First-principles data

AlIn$_3$Bi$_4$ intermetallic (space group P$\bar{4}$3m); PBE (remark: doubtful); G$_{VRH}$ 12.13 GPa; Hill-averaged Young's modulus 32.36 GPa; stiffness matrix element C11 46.36 GPa; stiffness matrix element C12 25.41 GPa; stiffness matrix element C44 13.39 GPa; Hill-averaged Poisson ratio 0.334
CsCl-type CsAu (space group Pm$\bar{3}$m); PET-OMat-S (machine-learned potential); G$_{VRH}$ 6.43 GPa; Hill-averaged Young's modulus 15.97 GPa; stiffness matrix element C11 19.46 GPa; stiffness matrix element C12 5.81 GPa; stiffness matrix element C44 6.17 GPa; Hill-averaged Poisson ratio 0.243
ZnCd3Se4 (space group P-43m); MACE-MPA-0 (machine-learned potential); G$_{VRH}$ 15.11 GPa; Hill-averaged Young's modulus 40.60 GPa; stiffness matrix element C11 54.38 GPa; stiffness matrix element C12 37.58 GPa; stiffness matrix element C44 22.38 GPa; Hill-averaged Poisson ratio 0.343
antiperovskite CdCNi$_3$; MACE-MPA-0 (machine-learned potential); G$_{VRH}$ 64.13 GPa; Hill-averaged Young's modulus 171.4 GPa; stiffness matrix element C11 275.4 GPa; stiffness matrix element C12 123.8 GPa; stiffness matrix element C44 57.35 GPa
3R-MoSSe (space group R3m); PBE+D3(BJ); G$_{VRH}$ 44.86 GPa; Hill-averaged Young's modulus 107.9 GPa; stiffness matrix element C11 210.4 GPa; stiffness matrix element C12 49.27 GPa; stiffness matrix element C13 17.23 GPa
Hf$_2$TaTiO$_8$ (hafnium tantalum titanium oxide) (space group Pm); MACE-MPA-0 (machine-learned potential); G$_{VRH}$ 55.01 GPa; Hill-averaged Young's modulus 147.2 GPa; Hill-averaged Poisson ratio 0.338; isotropic aggregate V$_P$ 5.013 km s⁻¹; transverse wave speed c$_T$ in a polycrystalline solid 2.479 km s⁻¹; θ$_D$ from the mean sound velocity 372.1 K
Nb4C3N (space group Pm-3m); r²SCAN; G$_{VRH}$ 204.9 GPa; Hill-averaged Young's modulus 505.3 GPa; stiffness matrix element C11 687.7 GPa; stiffness matrix element C12 129.2 GPa; stiffness matrix element C44 166.3 GPa
WMoTe$_4$ (tungsten molybdenum telluride) (space group P$\bar{6}$m2); rVV10; G$_{VRH}$ 27.67 GPa; Hill-averaged Young's modulus 67.59 GPa; stiffness matrix element C11 117.2 GPa; stiffness matrix element C12 28.79 GPa; stiffness matrix element C13 14.22 GPa
CuCo2Ni (space group Pmm2); PET-OMat-S (machine-learned potential); G$_{VRH}$ 75.12 GPa; Hill-averaged Young's modulus 199.1 GPa; Hill-averaged Poisson ratio 0.325; isotropic aggregate V$_P$ 5.670 km s⁻¹; transverse wave speed c$_T$ in a polycrystalline solid 2.888 km s⁻¹; θ$_D$ from the mean sound velocity 432.4 K
GaAlSbBi (space group P3m1); PBE (remark: doubtful); G$_{VRH}$ 22.61 GPa; Hill-averaged Young's modulus 57.36 GPa; stiffness matrix element C11 73.25 GPa; stiffness matrix element C12 31.36 GPa; stiffness matrix element C13 18.02 GPa; stiffness matrix element C33 90.02 GPa
La$_2$MoO$_6$ (lanthanum molybdenum oxide) (space group P$\bar{3}$1m); PET-OMat-S (machine-learned potential); G$_{VRH}$ 41.49 GPa; Hill-averaged Young's modulus 113.4 GPa; stiffness matrix element C11 218.2 GPa; stiffness matrix element C12 147.9 GPa; stiffness matrix element C13 99.65 GPa; stiffness matrix element C33 172.7 GPa
YScV2O6 (space group P-3m1); MACE-MPA-0 (machine-learned potential); G$_{VRH}$ 58.33 GPa; Hill-averaged Young's modulus 156.1 GPa; stiffness matrix element C11 240.1 GPa; stiffness matrix element C12 147.4 GPa; stiffness matrix element C13 115.0 GPa; stiffness matrix element C33 217.8 GPa
Nb$_7$MoN$_8$ (niobium molybdenum nitride) (space group Pmm2); MACE-MPA-0 (machine-learned potential); G$_{VRH}$ 144.8 GPa; Hill-averaged Young's modulus 373.5 GPa; Hill-averaged Poisson ratio 0.290; isotropic aggregate V$_P$ 7.733 km s⁻¹; transverse wave speed c$_T$ in a polycrystalline solid 4.207 km s⁻¹; θ$_D$ from the mean sound velocity 630.4 K
WTeS$_6$ (space group R$\bar{3}$); PET-OMAD-S (machine-learned potential); G$_{VRH}$ 16.95 GPa; Hill-averaged Young's modulus 46.22 GPa; stiffness matrix element C11 62.10 GPa; stiffness matrix element C12 48.49 GPa; stiffness matrix element C13 46.24 GPa; stiffness matrix element C33 121.7 GPa
Hg3SeTe2 (space group P3m1); Stillinger-Weber (force field); G$_{VRH}$ 15.52 GPa; Hill-averaged Young's modulus 41.76 GPa; stiffness matrix element C11 67.93 GPa; stiffness matrix element C12 35.06 GPa; stiffness matrix element C13 32.34 GPa; stiffness matrix element C33 70.14 GPa
Ga3SbAs2 (space group I-4m2); LDA; G$_{VRH}$ 40.12 GPa; Hill-averaged Young's modulus 99.82 GPa; stiffness matrix element C11 126.0 GPa; stiffness matrix element C12 24.27 GPa; stiffness matrix element C13 45.64 GPa; stiffness matrix element C33 101.9 GPa
WMoO$_6$ (tungsten molybdenum oxide) (space group C2/m); MACE-MPA-0 (machine-learned potential) (remark: doubtful); G$_{VRH}$ 110.3 GPa; Hill-averaged Young's modulus 279.0 GPa; highest Gamma-point phonon wavenumber of the calculated cell 995.1 cm^-1; energy relative to the Cmm2 phase (form 1) 17.25 meV/atom; Hill-averaged Poisson ratio 0.265; isotropic aggregate V$_P$ 7.956 km s⁻¹
PbCl2-type BaCl$_2$; LDA; G$_{VRH}$ 15.83 GPa; Hill-averaged Young's modulus 42.34 GPa; Hill-averaged Poisson ratio 0.338; isotropic aggregate V$_P$ 3.894 km s⁻¹; transverse wave speed c$_T$ in a polycrystalline solid 1.929 km s⁻¹
In$_2$PAs (space group I$\bar{4}$2d); PBE (remark: doubtful); G$_{VRH}$ 26.30 GPa; Hill-averaged Young's modulus 67.81 GPa; stiffness matrix element C11 77.12 GPa; stiffness matrix element C12 41.58 GPa; stiffness matrix element C13 42.07 GPa; stiffness matrix element C33 76.68 GPa
Cs$_4$NiAs$_2$Cl$_{12}$ (space group R$\bar{3}$m); SevenNet-0 (machine-learned potential); G$_{VRH}$ 4.03 GPa; Hill-averaged Young's modulus 10.63 GPa; stiffness matrix element C11 18.89 GPa; stiffness matrix element C12 7.58 GPa; stiffness matrix element C13 4.86 GPa; stiffness matrix element C33 16.92 GPa
CdHg5Te6 (space group P31m); MACE-MPA-0 (machine-learned potential); G$_{VRH}$ 13.00 GPa; Hill-averaged Young's modulus 34.64 GPa; stiffness matrix element C11 54.78 GPa; stiffness matrix element C12 29.72 GPa; stiffness matrix element C13 21.08 GPa; stiffness matrix element C33 56.99 GPa
CdInAlO4 (space group R3m); SevenNet-0+D3(BJ) (machine-learned potential); G$_{VRH}$ 31.62 GPa; Hill-averaged Young's modulus 88.77 GPa; stiffness matrix element C11 198.0 GPa; stiffness matrix element C12 117.2 GPa; stiffness matrix element C13 127.4 GPa; stiffness matrix element C33 263.0 GPa
PtNiSi (platinum nickel silicide) (space group F$\bar{4}$3m); SevenNet-0 (machine-learned potential); G$_{VRH}$ 27.56 GPa; Hill-averaged Young's modulus 78.73 GPa; stiffness matrix element C11 212.1 GPa; stiffness matrix element C12 169.4 GPa; stiffness matrix element C44 32.68 GPa
Cs2TaNbO6 (space group P4/mmm); SevenNet-l3i5 (machine-learned potential); G$_{VRH}$ 107.6 GPa; Hill-averaged Young's modulus 267.3 GPa; stiffness matrix element C11 339.9 GPa; stiffness matrix element C12 90.69 GPa; stiffness matrix element C13 90.18 GPa; stiffness matrix element C33 334.9 GPa